DFT results

Within r²SCAN on HSE06 geometries, an interstitial Co atom in GaN (gallium mononitride) (charge +1, spin 1, about C3v symmetry, nucleus: Ga with 4 N at 1.86 to 2.06 Å and 1 Co at 2.26 Å, 2.26 Å from the atom with the most spin, mean of 3 alike) is found to have a C_Q(⁶⁹Ga) of -47.9 MHz and a net unpaired spin inside the atomic Voronoi polyhedron of -0.006 electrons.